DFT results

crystal; space group; case; method; DOS within ~0.4 eV of EF [states/eV per atom]
Au7Pt; Fm-3m; neutral missing Pt atom, simulation box of 32 atoms; GGA-PBEsol; 0.305
CuBa2O2IBr; I4mm; -; DFT-LDA; 0.410